Calculated properties

According to CCSD(T)//ωB97X-D3(BJ), oxygen atom transfer between Ir(CH2CHCH2)(CO)2 and N2O to give IrO(CH2CHCH2)(CO)2 and N2 in the gas phase (remark: the same calculation in ωB97M-V missed its lab check on activation energies; a far lower saddle may exist; its basis overbinds saddles with such heavy atoms, so the barrier is probably too low) has a transition-state enthalpy at 298 K (relative to the separated reactants, singlet path, step 2 of 2) of 166.0 kJ/mol. At the HSE06 on r2SCAN geometries level, a Ga atom (bonded to 5 O at 1.86 to 2.00 Å) in a-InGaZnO (In:Ga:Zn = 1:4:1) (defect-free, quenched sample 8) (remark: such values missed their lab check; a learned potential made the glass) shows a quadrupole coupling C_Q of ⁷¹Ga of -7.7 MHz. At the HSE06-D3//r2SCAN+rVV10 level, CO2 on unpassivated InP(110) (coverage 0.68 per nm², intact) (remark: the same calculation in r2SCAN+rVV10 missed its lab check) shows an adsorption energy (negative if bound) of -0.37 eV. At the HSE06-D3(BJ)//r2SCAN+rVV10 level, the reaction P2(g) → P2* (adsorption of a growth species) on clean GaAs (110) facet (1.35 nm² cell) (remark: not checked against measurements) shows an adsorption energy (negative if bound) of -1.29 eV. At the r2SCAN on r2SCAN+rVV10 geometries level, 2H-WS2 (P63/mmc) with Sb on 1% of the S sites (3.7×10²⁰ cm⁻³) (bulk layered crystal, periodic array of neutral dopants, at the undoped r2SCAN+rVV10 lattice, no spin-orbit coupling) (remark: not checked against measurements) shows a band velocity relative to the undoped band's (corrected for the array's band folding, at the Fermi surface) of 0.93, a spectral weight kept by the unfolded band (at the Fermi surface) of 90 %, a share of the band on Sb (at the Fermi surface) of 3.3 % and a share of the band on the replaced atom before doping (at the Fermi surface) of 0.3 %. At the RPBE//r2SCAN+rVV10 level, the ligand transfer Cl* + H(Me2amd) → Me2amd* + HCl (Me2amd = N,N'-dimethylacetamidinate), which hands Me2amd to a top Ga atom (originally bonded to 3 N and 2 Cl) on GaN(0001) with 75 % Cl coverage relative to top-layer Ga (1.05 nm² cell) (remark: not checked against measurements; the polar slab has an unscreened field) shows an adsorption energy before reaction (negative if bound) of 0.22 eV, a reaction energy (from the separated reactants to the separated products) of 2.04 eV, a reaction energy (from the separated reactants to the adsorbed products, before desorption) of 3.37 eV and a reaction energy (from the separated reactants to the separated products, in the surface's lowest form found) of 1.87 eV. At the r2SCAN level, tin impurity at the CSL Σ5 (210)[001] symmetric tilt boundary in fcc iridium (substituting for Ir 1.2 Å from the boundary plane, one solute atom per 0.83 nm²) (remark: this method missed its lab check) shows a segregation energy from a substitutional site in bulk Ir (negative if bound) of -0.82 eV. According to r2SCAN+rVV10, the band of the O-H stretch of weakly hydrogen-bonded OH bonded to Si (the higher in wavenumber of 2 such; 3 modes per cell) at the reacting site before the step O-H* + Hf(OMe)4 → O-Hf(OMe)3* + MeOH on alpha-cristobalite SiO2 (101) surface carrying 4.9 × 10¹⁴ single silanols/cm² (1.6 nm² cell) (remark: not checked against measurements) has an infrared intensity (per cell, field normal to the surface) of 12 km/mol. According to ωB97M-V//ωB97X-D3(BJ), the gas-phase dissociation TeH(NEt2)⁺ → TeH + NEt2⁺ (rearranged) (remark: not checked against measurements; the ion is at best metastable) has a dissociation energy at 0 K of -0.64 eV. According to RPBE//r2SCAN+rVV10, the reaction SnH3* + H* → SnH2* + H2(g) (elimination from an adsorbed fragment; the group's H leaves with the other site's H) at two bonded surface atoms (Si-SnH3 and Si-H) on silicon (110) passivated with hydrogen except at the sites involved (1.25 nm² cell) (remark: not checked against measurements; the path's product lies well above the lowest) has a reaction energy (to the separated products) of 1.66 eV, a reaction energy (to the adsorbed products, before desorption) of 1.67 eV and a desorption energy of the gaseous product of -0.01 eV. According to G0W0@ωB97X-D3(BJ)//ωB97X-D3(BJ), gaseous SiCl2(OtBu) (name: (tert-butoxo)dichlorosilicon) (remark: not checked against measurements) has a binding energy of occupied level 19 (counted from the highest, with levels of like energy grouped) of 16.0 eV, a binding energy of occupied level 20 (counted from the highest, with levels of like energy grouped) of 16.1 eV, a binding energy of occupied level 21 (counted from the highest, with levels of like energy grouped) of 17.2 eV, a binding energy of occupied level 22 (counted from the highest, with levels of like energy grouped) of 19.7 eV, a binding energy of occupied level 23 (counted from the highest, with levels of like energy grouped) of 22.9 eV and a binding energy of occupied level 24 (counted from the highest, with levels of like energy grouped) of 25.1 eV. According to r2SCAN ΔSCF on r2SCAN+rVV10 geometries, a surface Ta atom (bonded to 5 N, and to 2 C of the adsorbate; 0.6 Å below the adsorbate-free surface's top heavy atom) beside intact adsorbed MgCp2 on distorted, bare (100) slab of cubic TaN (coverage 0.65 per nm²) (remark: its lab check passed, but had no case like this; the thin slab distorts; the surface is metastable, as it has a lower form; partly dissociated, with a bond stretched by over 18%; the slab is probably too thin, so it may be 0.4 eV off) has a core-level Ta 4f7/2 binding-energy shift (relative to the substrate's own line) of -0.08 eV, an initial-state part of the Ta 4f7/2 shift (relative to the substrate's own line) of -0.18 eV and a final-state (screening) part of the Ta 4f7/2 shift (relative to the substrate's own line) of 0.10 eV. According to DD-PBE0, O interstitial in 5:1:3 (In:Ga:Zn) amorphous In-Ga-Zn oxide (at a site where it rests at charge 0 as a peroxide ion, with O bonded to Zn at 2.03 Å, In at 2.18 Å, In at 2.65 Å, and O bonded to In at 2.10 Å, In at 2.16 Å) (remark: a learned potential made the glass; not checked against measurements, and a related check on crystals missed; a single hole may be bound too weakly; one site in one model) has a transition level below conduction band (0/-1) of 0.86 eV. According to r2SCAN+rVV10, the reaction La-O + HCl → La-Cl + H-O of one molecule with one La-O bond in amorphous-phase La2Hf2O7 (at one 2.55 Å bond picked as typical, with the attacked La bonded to 8 O, and the leaving O to 2 Hf and 2 La at angles of 95°, 99° and 129° to the bond) (remark: this method missed its lab check on reaction energies; a learned potential made the glass; other bonds change too; the search is unsure in glasses with a metal; the molecule falls apart with no barrier; the attacked bond doesn't fully break) has a free energy of reaction (each gas at 1 bar, 25 °C) of -0.51 eV, a free energy of reaction (each gas at 1 bar, 400 °C) of 0.05 eV and a free energy of reaction (each gas at 1 bar, 900 °C) of 0.77 eV. At the r2SCAN with HSE06 band edges + a hydrogenic model with r2SCAN's band mass level, interstitial B in MgZnO2 (Pmc21) (an ordered alloy, in the growth that favours it most, with chemical potentials relative to the elements of -2.01 eV for B) (remark: a lower state may be missing; the host itself is unstable; the chemical potentials are unsure; not checked against measurements) shows a formation energy with Fermi level at valence band top (charge 0) of 5.15 eV. According to RPBE on r2SCAN geometries, vacancy-assisted Bi migration in TaC (Fm-3m) (on C's site, paired with a vacancy of C) (remark: the same calculation in r2SCAN missed its lab check; may not be converged with the cell's size) has an activation energy of diffusion at a fixed vacancy concentration of 3.22 eV.